At the PET-OMAD-S (machine-learned potential) level, cubic In₄Sb₃P in P4̄3m shows an aggregate compressional wave velocity VP of 3.642 km/s, a polycrystalline shear wave velocity of 1.886 km/s and an elastic-constant Debye temperature TD of 197.8 K.